Crystal	Space group	Case	Theory	Remark	Result
interstitial hydrogen near the interface between amorphous Al2O3 and bixbyite In2O3(001)	-	depth of 0.4 Å in amorphous Al2O3 from interface 2, 1 O neighbor(s) in charge state +1, 1 In neighbor(s) in charge state -1	DFT-r2SCAN	one site in one model; one charge is only metastable; the same calculation in HSE06 missed its lab check	transition level above valence band of bixbyite In2O3 (+1/-1) 3.45 eV
bilayer of GaSe-type Ga2SSe (Se-Ga-Ga-S from the bottom) on GaS in AbbA AccA stacking	-	stacking notation starts at the bottom, capitals mark anions, common in-plane lattice imposed on the layers	HSE06-D3(BJ) on r2SCAN+rVV10 geometries	not checked against measurements	electrostatic potential step (vacuum above minus below) -233.0 mV
subsurface interstitial O under the Si-terminated PtSi(011) surface	-	axes b < a < c, the most weakly bound atom of an adsorbed layer of 5.1 O atoms/nm² (4 per cell), with the others left on the surface, most stable site 2.37 to 4.73 Å deep	BEEF-vdW on rescaled rev-vdW-DF2 geometries	the same calculation in rev-vdW-DF2 missed its lab check on pure metals; the layer reconstructs the surface, and other reconstructions may be lower; a host atom moved far off its site	energy relative to O on the surface 2.93 eV
aqueous oxidation of the Si-H bond of Si(CH3)3-H (a cluster model of hydrogen-rich SiC or SiCO) by peracetic acid	-	single-step oxidation in 1 M etchant, 3 extra water molecules treated explicitly	PBE0-D3(BJ)/SMD//B3LYP-D4	this method missed its lab check	Gibbs energy of the reactant complex relative to the separated reactants (25 °C) 20.9 kJ/mol; Gibbs energy of the transition state relative to the separated reactants (Si-O forms, H-O forms, Si-H breaks, O-O breaks and 2 H transfers, 25 °C) 99.9 kJ/mol; Gibbs energy of the product complex relative to the separated reactants (25 °C) -421.0 kJ/mol
amorphous Ga-Zn-O with Ga:Zn = 1:2	-	Ga atom (bonded to 4 O at 1.82 to 1.86 Å) (the higher in coupling of 2 such), defect-free, melt-quenched sample 7	DFT-r2SCAN	such values missed their lab check; a learned potential made the glass	quadrupole coupling C_Q of ⁷¹Ga 10.9 MHz; field-gradient asymmetry η 0.59
Cu(CF2C(O)CHC(CF3)O)(hfac) adsorbed on Al/Cu-terminated η2-CuAl(001) (axes b < c < a)	-	hfac: hexafluoroacetylacetonate	rev-vdW-DF2	some starts fell apart, so it may be short-lived	net Bader charge on the adsorbate -3.16 e; work function change on adsorption (one adsorbate per 1.48 nm²) 0.87 eV; highest harmonic wavenumber of the adsorbate 3135 cm-1
Fe on Ga's site near the interface of SiO2 on the polar faces of GaN	-	3.2 Å into the GaN from interface 1, the Ga face, (0001), of GaN against SiO2	DFT-r2SCAN	one site in one model; shallow levels aren't counted	stable charge with the Fermi level at the VBM of GaN 0.00 e; stable charge with the Fermi level at the CBM of GaN -1 e
m-ZrO2	-	substitutional Ti on the Zr site adjacent to the O self-interstitial, charge +1, spin 1/2, about C1 symmetry, nucleus: Zr with 8 O at 2.05 to 2.78 Å, 2.78 Å from the atom with the most spin	PBEsol on HSE06 geometries	the isotropic part is numerically unsure by about 3 MHz; the isotropic part lacks core polarization	isotropic ⁹¹Zr hyperfine coupling a -3.67 MHz
Mo(110)-(2×1)-O surface, 0.5 ML O in threefold hollows	-	band of the antisymmetric Mo-O stretch of O bonded to three Mo and Si (the lower in wavenumber of 2 such; one mode per cell) at the reacting site after the step SiMe3(NMe2) → SiMe3* + NMe2*, A_cell = 1.1 nm²	r2SCAN+rVV10	not checked against measurements; the product may have lower forms	infrared intensity (per cell, field normal to the surface) 0.0 km/mol
hydroxylated m-HfO2(001) (7.6 μ-OH per nm²)	-	band of the Hf-O stretch of OH bonded to two Hf (mixed with the antisymmetric Hf-O stretch of O bonded to three Hf; bend of OH bonded to two Hf; one mode per cell) at the reacting site before the step O-H* + (O)2HfCl2* → (O)3HfCl* + HCl (earlier: HfCl4 binds at O-H and loses Cl as HCl, then the grafted group loses Cl as HCl to another O-H; one surface proton had also moved), A_cell = 1.1 nm²	rev-vdW-DF2	-	mean length of the stretching bonds 2.125 Å
diamond (C)	-	Al on a lattice site adjacent to Al on a lattice site, charge +1, spin 1/2, about Cs symmetry, nucleus: Al with 9 C at 1.78 to 2.13 Å and 1 Al at 2.19 Å, part of the defect, 3.56 Å from the atom with the most spin	DFT-HSE06	-	quadrupole coupling eQVzz/h of ²⁷Al 9.56 MHz; field-gradient asymmetry η 0.30; net spin on the atom (in its Voronoi cell) 0.004 electrons; net s spin on the atom (in its PAW sphere) -0.001 electrons; net p spin on the atom (in its PAW sphere) 0.003 electrons; net d spin on the atom (in its PAW sphere) 0.003 electrons
transition state of the gas-phase protolysis Rh(MeCp)(chd) + CH3CH2OH → Rh(CH3CH2O)(chd) + MeCpH	-	singlet path; MeCpH: 1-methylcyclopentadiene, chd: 1,3-cyclohexadiene	ωB97X-D3(BJ)	-	H-C distance (forming bond) 1.31 Å; H-C Mayer bond order (forming bond) 0.57
amorphous In-Ga-O with In:Ga = 2:1	-	O atom (neighbours Ga at 1.86 Å (which has 4 O), Ga at 2.08 Å (4 O), In at 2.13 Å (5 O), In at 2.47 Å (6 O); 2.46 Å from the defect) at an O vacancy (charge 0; the missing O was bonded to 1 In and 2 Ga; nearest metals In at 1.8 Å, Ga at 1.8 Å, Ga at 2.7 Å, Ga at 3.0 Å and In at 3.6 Å)	HSE06 ΔSCF on r2SCAN geometries	not checked against measurements; a learned potential made the glass; the structure isn't a minimum in HSE06; it may ionize in a larger cell	core-level O 1s binding-energy shift (relative to its element's mean in the defect-free film) 0.29 eV
InP	-	P self-interstitial, total magnetic moment 1 μB for q = 0 and 0 μB for q = -1	HISS	such values missed their lab check	vertical photoionization energy (electron release from charge -1) 0.59 eV; vertical emission energy if radiative (hole capture at charge -1) 1.14 eV
amorphous Ga-Zn oxide (Ga:Zn = 5:1)	-	Ga atom (neighbours O at 1.83, 1.83, 1.86 and 1.88 Å; nearest metal Ga at 3.14 Å; 4.22 Å from the defect) at an O vacancy (charge +1; the missing O was bonded to 3 Ga; nearest metals Ga at 1.9 Å, Ga at 2.1 Å, Ga at 2.9 Å, Ga at 3.0 Å and Zn at 3.5 Å)	HSE06 on r2SCAN geometries	not checked against measurements; a learned potential made the glass; this method's Ga and In couplings were 30 to 70% too small in two measured radicals; the isotropic part lacks core polarization; this form is never the stable one in HSE06	isotropic ⁶⁹Ga hyperfine coupling 43.6 MHz; principal ⁶⁹Ga hyperfine value (smallest in size) 41.7 MHz; principal ⁶⁹Ga hyperfine value (middle in size) 41.8 MHz; principal ⁶⁹Ga hyperfine value (largest in size) 47.4 MHz
cubic Y2O3	-	substitutional N on the O site adjacent to an O monovacancy, charge 0, spin 1/2, about C1 symmetry, nucleus: Y with 4 O at 2.19 to 2.38 Å and 1 N at 2.20 Å, 3.71 Å from the atom with the most spin	DD-PBE0 on HSE06 geometries	hardly checked against measurements for such a metal; the orbital term is left out, and may be large; the isotropic part lacks core polarization	isotropic ⁸⁹Y hyperfine coupling a -15.1 MHz; axial ⁸⁹Y hyperfine coupling b (A∥ = a + 2b) -3.61 MHz
clean AlAs(001)-c(4×4)β	-	reaction Sb2(g) → Sb2* (adsorption of a growth species), lateral cell size 1.28 nm²	r2SCAN+rVV10	a bond of the slab itself opens; includes a rearrangement of the surface	shortest bond from the adsorbed Sb to the surface's As 2.63 Å
amorphous SiO2 with a surface fluorine density of 4.1 nm⁻²	-	surface Si atom (bonded to 4 O, and to O of the adsorbate; 3.1 Å below the adsorbate-free surface's top heavy atom) beside intact adsorbed BuPO3H2, coverage 0.69 × 10¹⁴ cm⁻²	r2SCAN+rVV10	one small patch, and a learned potential made the glass; the surface is metastable, as it has a lower form	shortest bond length Si-O 1.67 Å; longest bond length Si-O 1.79 Å; bond length Si-O (to the adsorbate) 1.74 Å
elementary step C2H4* → CH2CH* + H* at the Hf/N-terminated (100) surface of HfN	-	-	harmonic transition-state theory on optB88-vdW//rev-vdW-DF2	the same calculation in rev-vdW-DF2 missed its lab check on barriers	log10 of the forward rate constant in s⁻¹ (200 °C) 3.6; log10 of the forward rate constant in s⁻¹ (300 °C) 5.2; log10 of the forward rate constant in s⁻¹ (400 °C) 6.4; log10 of the backward rate constant in s⁻¹ (300 °C, per site at unit coverages) 6.2; log10 of the reaction probability per collision from the gas (300 °C) -1.1
bixbyite In2O3	Ia-3	substitutional As on the O site, charge +2, spin 1/2, about C1 symmetry, nucleus: O with 1 As at 1.79 Å and 2 In at 2.23 to 2.24 Å, 1.79 Å from the atom with the most spin	PBEsol on HSE06 geometries	this charge is never the stable one	isotropic ¹⁷O hyperfine coupling a -5.10 MHz; axial ¹⁷O hyperfine coupling b (A∥ = a + 2b) -14.3 MHz; quadrupole coupling eQVzz/h of ¹⁷O -6.38 MHz; net spin on the atom (in its Voronoi cell) 0.083 electrons
ScF3(100) surface at a six-coordinate site	-	reaction Sc(CO)* + CO(g) → Sc(CO)2* at a top Sc atom (originally bonded to 6 F), A = 1.62 nm² per surface cell	rev-vdW-DF2//r2SCAN+rVV10	not checked against measurements; a state may be metastable	reaction energy of the ligand's uptake 0.66 eV
antipolar orthorhombic (Pbca) Hf0.5Zr0.5O2 doped with 6.25 cat.% Lu, charge-compensated by oxygen vacancies on 1.56% of the O sites	-	epitaxially strained to the (111) plane of the polar phase at -2% biaxial strain, in its own lowest-energy orientation, single Hf15Zr15Lu2O63 SQS	r2SCAN+rVV10	not checked against measurements	shortest edge of the pseudocubic cell 4.988 Å; middle edge of the pseudocubic cell 5.056 Å; longest edge of the pseudocubic cell 5.207 Å
amorphous Ga-Zn-O with Ga:Zn = 2:1	-	Zn atom (bonded to 4 O at 1.92 to 2.09 Å), defect-free, melt-quenched sample 3	DFT-r2SCAN	such values missed their lab check; a learned potential made the glass	quadrupole coupling C_Q of ⁶⁷Zn -15.1 MHz; field-gradient asymmetry η 0.53
HfSiO4	I41/amd	Mn on Hf's site, charge -1, spin 2, about C2v symmetry, nucleus: Mn with 6 O at 1.97 to 2.22 Å, part of the defect and with the most spin	r2SCAN on HSE06 geometries	not checked against measurements	quadrupole coupling eQVzz/h of ⁵⁵Mn 51.8 MHz